Computed values

## amorphous-phase InGaZnO₄, O atom (bonded to 1 In and 2 Ga at 1.89 to 2.13 Å), defect-free, melt-quenched sample 6
HSE06 on r2SCAN geometries results
remark: such values missed their lab check; a learned potential made the glass
¹⁷O quadrupolar coupling constant C_Q: -4.10 MHz

## perovskite polymorph of KTaO₃, (001) film at +1% biaxial strain, space group Amm2, pseudocubic axes a ≤ b, single domain at 0 K and fixed strain
DFT-LDA results
remark: the same calculation in r2SCAN+rVV10 missed its lab check; the cell is polar, so this may be a frozen ferroelectric's response; the soft mode is very sensitive to the pseudopotentials
large-signal out-of-plane permittivity over ±1 MV/cm: 75.1
out-of-plane ΔP at 1 MV/cm: 6.56 μC/cm2
stored energy density U (E = 1 MV/cm, out of plane): 3.16 J/cm³

## gas-phase reaction SeH(NHtBu) → SeH(NH2) + Me2C=CH2
ωB97M(2)//PBE0-D3(BJ) results
remark: not checked against measurements
ΔH^‡(298 K), single step: 276.9 kJ/mol

## Σ29 (423)[11-2] symmetric tilt grain boundary in rock-salt TiN
r²SCAN results
distance from the centre of the largest interstitial void to the nearest atomic nucleus: 2.01 Å

## gaseous AlH
ωB97M-V//PBE0-D3(BJ) results
ground-state 2S+1: 1

## amorphous In-Zn-O with In:Zn = 1:1, Zn atom (neighbours O at 1.96, 1.98 and 2.15 Å; H at 1.61 Å; nearest metal Zn at 2.89 Å; 1.61 Å from the defect) at an O vacancy holding two H (charge 0; as two H on metals; the missing O was bonded to 2 In and 1 Zn; nearest metals Zn at 1.9 Å, In at 2.0 Å, In at 2.1 Å, In at 3.1 Å and In at 3.4 Å)
r²SCAN results
remark: such values missed their lab check; a learned potential made the glass; includes a lasting rearrangement of the glass
electric quadrupole interaction constant C_Q(⁶⁷Zn): 33.0 MHz
electric field gradient asymmetry parameter: 0.22

## the gas-phase reaction Zr(iPr)(OMe)3 → Zr(OMe)3 + iPr
a collision-limit estimate on PBE0-D3(BJ) results
remark: not checked against measurements
upper limit of log10 k∞ (k∞ in s⁻¹) at 200 °C: -7.1
upper limit of log10 k∞ (k∞ in s⁻¹) at 300 °C: -2.3
upper limit of log10 k∞ (k∞ in s⁻¹) at 400 °C: 1.0

## V_O in a-In-Ga-Zn-O (In:Ga:Zn = 3:2:1), electron chemical potential at the CBM, ½O₂ as the reservoir
HSE06 (relaxed in HSE06) results
remark: a learned potential made the glass; not checked against measurements
sample-to-sample standard deviation of the lowest-energy-site formation energy, charge state +2: 0.21 eV
sample-to-sample standard deviation of the lowest-energy-site formation energy, charge state 0: 0.36 eV